First-principles data

crystal, theory, remark, activation barrier from the adsorbed reactant [eV], energy of the transition state relative to the gas-phase reactant [eV]
elementary step RhCl3* + * → RhCl2* + Cl* on Rh(111), RPBE//rev-vdW-DF2, it probably has a faster way to split; the saddle is mainly another motion than the bond's breaking, 0.42, -2.68